Simulation summary

When YHo3N4 in Pm-3m is calculated with DFT (PBE) (remark: doubtful: it includes the strain energy of another functional's geometry), the enthalpy of mixing ΔH_mix from the Fm-3m end members HoN and YN is 6.751 meV per atom.